Simulation summary

We ran Stillinger-Weber (force field) on trigonal Cd2HgZnS4 (space group No. 156) (under biaxial strain of +1.6% in the (0001) plane, other dimensions fixed) and found that its strain energy per atom is 6.329 meV per atom and its mean in-plane stress σ∥ (positive = tensile) is 2.625 GPa.
We ran SevenNet-0 (machine-learned potential) on tetragonal Ba6PbSnO2 (space group No. 123) and found that its ΔHf is -1.45 eV per atom.
We ran DFT-PBEsol on rhombohedral SnGeTe2 (space group No. 166) and found that its ΔHf is -0.19 eV per atom.
We ran DFT-PBE on cubic Hg4TeSe3 (space group No. 215) (+1% isotropic strain within the (001) plane) and found that its strain energy per atom is 0.603 meV per atom and its mean in-plane stress σ∥ (positive = tensile) is 0.316 GPa.
We ran DFT-r2SCAN on Zn5HgS3Te3 (space group P3m1) and found that its hole effective mass mh* harmonically averaged over directions is 0.276 m0.
We ran revPBE on cubic perovskite ScLaO3 (space group Pm-3m) (on the lattice of ScInO3) and found that its bulk modulus is 149 GPa.
We ran DFT-PBEsol on hexagonal Sc2GaAlO6 (space group No. 187) (-2.4% isotropic strain within the (11-20) plane) and found that its average volume per atom is 10.4 Å^3/atom.
When trigonal GaAl2N3 (space group No. 156) is calculated with DFT-PBEsol, the elastic-constant Debye temperature TD is 776.4 K.
When orthorhombic NiSBr (space group No. 59) is calculated with vdW-DF, the average volume per atom is 22.3 Å^3/atom.
When Si2CN4 (space group Aea2) (+3.6% biaxial strain in the (001) plane) is calculated with DFT-PBE, the average volume per atom is 14.2 Å^3/atom.
When orthorhombic Cs2Pt3S2Se2 (space group No. 42) (+1% isotropic strain within the (001) plane) is calculated with DFT-PBE, the average volume per atom is 30.8 Å^3/atom.
We ran PBEsol+U on cubic perovskite potassium nickel trifluoride (-0.75% isotropic strain within the (001) plane) (remark: not the ground state) and found that its average volume per atom is 12.7 Å^3/atom.
We ran DFT-PBEsol on hexagonal ZnPb (space group No. 187) (in the CdPb lattice) and found that its density of electronic states g(E) within roughly 0.2 eV on either side of the Fermi level is 0.471 states/eV per atom.
When rock salt manganese(II) oxide is calculated with DFT-PBEsol (remark: not the ground state), the magnetic moment per atom is 2.25 μB/atom.
We ran DFT-r2SCAN on monoclinic In5GaAs6 (space group No. 8) (remark: doubtful: the gap is so narrow that the bands may be crossed or inverted) and found that its calculated band-gap energy is 0.06 eV.
We ran HSE06@PBE on rhombohedral MgZnGaAl3O8 (space group No. 160) (-1.6% isotropic strain within the (0001) plane) and found that its calculated band-gap energy is 5.91 eV.
We ran HSEsol on orthorhombic MgSnO2 (space group No. 74) (ordered Imm2 structure) and found that its calculated band-gap energy is 2.51 eV.
When auricupride (AuCu3) is calculated with DFT-r2SCAN (remark: doubtful), the mean Fermi speed is 8.821 10⁵ m/s.
We ran PET-OMat-S (machine-learned potential) on rhombohedral GaAlSb2 (space group No. 160) and found that its average volume per atom is 30.1 Å^3/atom.
When cubic HfNiSi (space group No. 216) (+1.5% isotropic strain within the (001) plane) is calculated with DFT-PBE, the average volume per atom is 16.6 Å^3/atom.
When monoclinic Ga4Al2Sb2PN3 (space group No. 6) is calculated with r2SCAN+SOC, the calculated band-gap energy is 0.00 eV.
We ran rev-vdW-DF2 on trigonal WSnS4 (space group No. 156) (in the WSnSe4 lattice) and found that its average nearest-neighbour interatomic distance is 2.541 Å and its mean distance between the sulfur site and the 3 closest atoms is 2.541 Å.
We ran MACE-MPA-0 (machine-learned potential) on monoclinic HfZrGe2O8 (space group No. 8) (remark: without LO-TO splitting) and found that its highest phonon wavenumber at q = 0 (without LO–TO splitting) is 775 1/cm.
We ran MACE-MPA-0 (machine-learned potential) on orthorhombic FeNiB2 (space group No. 38) ([010] axis strained uniaxially by -1%) and found that its average volume per atom is 7.8 Å^3/atom.